Calculated properties

optB88-vdW run on ScAuTi2O6 in I-42m finished: enthalpy of formation = -2.80 eV/atom
LDA run on PdPt in P-3m1 finished: calculated energy band gap = 0.00 eV